Q: What does r2SCAN meta-GGA give for a neutral Cr vacancy (VCr) in trigonal Ba3NbCr2O9 (space group #164) (30-atom cell, chemical potentials of the pure elements)?
A: The formation energy E_f is 6.46 eV.

Q: What does PET-MAD-S 1.6+D3(BJ) (machine-learned potential) give for neutral interstitial F (F_i) in orthorhombic Sc5In3N8 (space group #65) (32-atom cell, chemical potentials of the pure elements)?
A: The formation energy E_f is 1.15 eV.

Task: estimate the DFT (PBEsol) result for a neutral Sc vacancy (VSc) (13-fold site) in tetragonal Sc3Rh2Ag (space group #123) (24-atom cell, chemical potentials of the pure elements) (remark: doubtful).
Answer: formation energy E_f 2.65 eV

Task: estimate the BEEF-vdW result for a neutral Se-on-S antisite (site 2 of 7) in HfSn3S7Se (space group Cm) (24-atom cell, from the pure elements) (remark: doubtful: it includes the strain energy of another functional's geometry).
Answer: formation energy E_f 0.33 eV

Q: What does DFT (PBEsol) give for neutral Pt on the Ni site (PtNi) (site 3 of 3) in orthorhombic Fe2Pt3Ni3 (space group #47) (32-atom cell, chemical potentials of the pure elements)?
A: The formation energy E_f is 0.22 eV.

Q: What does HSE06 hybrid DFT give for neutral La on the Al site (LaAl) in tetragonal LaGa3Al (space group #107) (25-atom cell, chemical potentials of the pure elements) (remark: doubtful: it includes the strain energy of another functional's geometry)?
A: The formation energy E_f is 1.86 eV.

Task: estimate the TPSS result for a neutral Rb vacancy (VRb) in tetragonal RbMg4P2As (space group #123) (32-atom cell, chemical potentials of the pure elements) (remark: doubtful: it includes the strain energy of another functional's geometry).
Answer: formation energy E_f 2.93 eV

Q: What does TM give for neutral Y on the Sc site (YSc) (site 2 of 2) in monoclinic Y2Sc4InN7 (space group #12) (42-atom cell, chemical potentials of the pure elements) (remark: doubtful: it includes the strain energy of another functional's geometry)?
A: The formation energy E_f is 0.46 eV.

Task: estimate the DFT (PBEsol) result for neutral Mg on the Zn site (MgZn) (site 4 of 4) in trigonal MgHgZn4S6 (space group #156) (36-atom cell, chemical potentials of the pure elements).
Answer: formation energy E_f -1.23 eV

Task: estimate the HSE06 hybrid DFT result for neutral Si on the Ir site (SiIr) in tetragonal UIrSi3 (space group #107) (25-atom cell, chemical potentials of the pure elements) (remark: doubtful: it includes the strain energy of another functional's geometry).
Answer: formation energy E_f 5.17 eV

Q: What does DFT (PBEsol) give for neutral Zn on the Te site (ZnTe) (next to 1 Be and 3 Zn) in trigonal BeZnTe2 (space group #156) (36-atom cell, chemical potentials of the pure elements)?
A: The formation energy E_f is 3.22 eV.

Q: What does r2SCAN meta-GGA give for a neutral Ag vacancy in Ag2CrGaO4 (space group C2/m) (32-atom cell, from the pure elements)?
A: The formation energy E_f is 1.24 eV.